At the HSE06 level, the (101) facet of Rh3Nb2Mg [P4/mmm, #123] (11.2 Å film) shows a mean density of states in a window of roughly ±0.2 eV centred on E_F of 0.501 states/eV per atom.
According to r²SCAN, the (10-10) facet of RhScAs [P-62m, #189] (5.7 Å film) has a mean density of states in a window of roughly ±0.2 eV centred on E_F of 0.545 states/eV per atom.